Within r²SCAN on r²SCAN+rVV10 geometries, the adsorbed product of the step SiH(NMe2)3 → SiH(NMe2)2* + NMe2* on pristine (-111) facet of m-HfO2 (coverage 0.76 per nm²) (remark: the product may have lower forms) is found to have a shift of the vacuum level by the adsorbate (relative to the adsorbate-free surface) of -1.00 eV.
Within r²SCAN on r²SCAN+rVV10 geometries, the adsorbed product of the step OH* + MeOH → OMe* + H2O on hydroxyl-terminated bixbyite In2O3(111) with 3.4 bridging OH groups per square nanometer (coverage 0.56 per nm²) (remark: the product may have lower forms) is found to have a shift of the vacuum level by the adsorbate (relative to the adsorbate-free surface) of 0.09 eV.